1. Ta2AsP (space group Imm2), Imm2 order with 17% unlike pairs: r2SCAN formation energy from the elements -0.81 eV per atom
2. Sr₃Li₂Zn₂As₄ (space group #164): PET-MAD-S 1.6 (machine-learned potential) formation energy from the elements -1.03 eV per atom
3. Zr₅Tl (space group #38): PBEsol formation energy from the elements -0.04 eV per atom
4. KAlSeS (space group P1): HSE06 formation energy from the elements -1.35 eV per atom
5. Na₂La₂SbCl₅ (space group #139): PBEsol+D3(BJ) formation energy from the elements -1.80 eV per atom
6. TiPdGeSi (space group Pmn21): PBEsol formation energy from the elements -0.50 eV per atom
7. NaLiZnS₂ (space group #156): HSE06 formation energy from the elements -1.21 eV per atom
8. Mg₂Hg₃SeTe₄ (space group #71): vdW-DF2 (remark: doubtful: it includes the strain energy of another functional's geometry) formation energy from the elements -0.20 eV per atom
9. Cu4B4TeSSe6 (space group P1): PBEsol formation energy from the elements -0.12 eV per atom
10. GaAl3AsSb3 (space group P3m1): PBEsol formation energy from the elements -0.13 eV per atom
11. Sr₂CdH₆ (space group #139): r2SCAN formation energy from the elements -0.38 eV per atom
12. ScGaCl₆ (space group #5): PBEsol (remark: doubtful: it includes the strain energy of another functional's geometry) formation energy from the elements -1.74 eV per atom
13. ReFe₂Si₃ (space group #65): PBEsol formation energy from the elements -0.21 eV per atom
14. ZrAuCuIn (space group #216): r2SCAN formation energy from the elements -0.38 eV per atom
15. ZnHgS₂ (space group #11): LDA (remark: doubtful: it includes the strain energy of another functional's geometry) formation energy from the elements -0.42 eV per atom
16. HgPbSe (space group #156): LDA (remark: doubtful: it includes the strain energy of another functional's geometry) formation energy from the elements -0.22 eV per atom
17. VMnIrAu (space group #47): N12 (remark: doubtful: it includes the strain energy of another functional's geometry) formation energy from the elements -0.11 eV per atom
18. Ba2IrNiO6 (space group Fm-3m): mBEEF formation energy from the elements -1.89 eV per atom
19. CrB-type YCo (space group Cmcm): PBEsol formation energy from the elements -0.19 eV per atom
20. MgNb₃Ir₂NiIn₂ (space group #38): PBEsol formation energy from the elements -0.25 eV per atom
21. Sc6Bi4SeS (space group C2): WC (remark: doubtful: it includes the strain energy of another functional's geometry) formation energy from the elements -1.07 eV per atom
22. Ti₂Rh₂Co₂ZnAl (space group #74): PBEsol formation energy from the elements -0.69 eV per atom
23. In₅Ga₃Sb₈ (space group #12): LDA (remark: doubtful: it includes the strain energy of another functional's geometry) formation energy from the elements 0.01 eV per atom
24. Cd₂AlIn₃S₈ (space group #166): HSE06 formation energy from the elements -0.82 eV per atom
25. BaSrSb₂O₆ (space group #8): PBEsol formation energy from the elements -2.09 eV per atom
26. HfPtTe₄ (space group #1): rev-vdW-DF2 formation energy from the elements -0.52 eV per atom
27. Pt4Au3Sn (space group I4/mmm): SG4 formation energy from the elements -0.14 eV per atom
28. CrMn₃P₄ (space group #6): HSE06 (remark: doubtful: it includes the strain energy of another functional's geometry) formation energy from the elements -0.10 eV per atom
29. Hg₆S₄SeTe (space group #156): PET-OMat-S (machine-learned potential) formation energy from the elements -0.12 eV per atom
30. BaMg₄GeSi₂ (space group #123): BEEF-vdW formation energy from the elements -0.32 eV per atom
31. Zr2Au4Cd3 (space group C2/m): PBEsol (remark: doubtful: it relaxed to a cell whose proportions differ from the given one's by over 8%) formation energy from the elements -0.39 eV per atom
32. Mg₂HgZn₂Te₅ (space group #160): PBEsol formation energy from the elements -0.50 eV per atom